{"compound": "NbCoGe", "space_group": "Pnma", "system": "(010) surface, 3.7 Å film", "method": "HSE", "work function [eV]": 4.56}
{"compound": "ZrTi5C6", "space_group": "C2/m", "system": "(010) surface, 4.6 Å film", "method": "GGA-PBEsol", "density of states within about 0.2 eV of the Fermi level [states/eV per atom]": 0.541}
{"compound": "Al₆CuTi₇", "space_group": "P2/m, monoclinic", "system": "neutral Oᵢ defect, 28-atom cell", "method": "r²SCAN", "largest shift of a host atom [Å]": 0.249}
{"compound": "MoTi₃", "space_group": "Fm-3m, cubic", "method": "EAM (force field)", "remark": "doubtful: the cell and its end members may not have kept one structure", "energy of mixing from Mo and Ti in the Im-3m structure [meV/atom]": 9.645}
{"compound": "Ga₄N₃As", "space_group": "Pm, monoclinic", "system": "P_As defect, 1 in 4", "method": "GGA-PBEsol", "density of states within about 0.4 eV of the Fermi level [states/eV per atom]": 0.053}
{"compound": "(001) AlFe₂ surface", "space_group": "I4₁/amd, tetragonal", "system": "16.7 Å film", "method": "GGA-PBEsol", "work function [eV]": 4.46}
{"compound": "Nb₂PtS₄Se₂", "space_group": "C2/m, monoclinic", "system": "2D sheet, 1 layer", "method": "rVV10", "work function [eV]": 5.38}
{"compound": "Y₃Sb₂Se", "space_group": "P-3m1, trigonal", "system": "I_Se defect, 1 in 4", "method": "TM", "density of states within about 0.4 eV of the Fermi level [states/eV per atom]": 0.368}
{"compound": "(110) SnPb₃Se₄ surface", "space_group": "P4/mmm, tetragonal", "system": "9.1 Å film", "method": "r²SCAN", "ionization energy [eV]": 4.32}
{"compound": "ordered Sc₀.₂₅In₀.₅Al₀.₂₅N", "space_group": "P2/m, monoclinic", "system": "As_N defect (next to 2 Al, 3 In and 1 Sc), 1 in 16", "method": "LDA", "remark": "doubtful: it includes the strain energy of another functional's geometry", "substitution energy [eV]": 3.80}
{"compound": "D019 Co₃Mo", "system": "Ca_Co defect, 1 in 18", "method": "BEEF-vdW", "density of states within about 0.4 eV of the Fermi level [states/eV per atom]": 0.997, "spin polarisation near the Fermi level [%]": -2.87, "net spin moment of the cell [μB]": 3.854, "largest spin moment on one atom [μB]": 0.485}
{"compound": "CsBr2", "space_group": "I4/mmm", "system": "(110) surface, 3.4 Å film", "method": "GGA-PBEsol", "electron affinity [eV]": 3.16}
{"compound": "InZn₃CuS₅", "space_group": "P1, triclinic", "method": "HSE", "lattice constant a [Å]": 6.349, "lattice constant b [Å]": 6.706, "lattice constant c [Å]": 10.24}
{"compound": "L11 PtCu", "space_group": "R-3m", "method": "r²SCAN", "lattice constant a [Å]": 2.725, "lattice constant c [Å]": 12.70, "measured": "a = 2.7, c = 12.9 Å (L1_1 (rhombohedral, ordered))"}
{"compound": "K2CN2", "space_group": "C2/m", "system": "Sr substituting for K, 1 in 14", "method": "r²SCAN", "substitution energy [eV]": 0.92}
{"compound": "ZnCd₂SSe₂", "space_group": "Pm, monoclinic", "system": "Br_Se defect (site 3 of 4), 1 in 8", "method": "HSE", "calculated widest gap near the Fermi level [eV]": 1.442, "calculated gap between filled and empty levels [eV]": 0.000}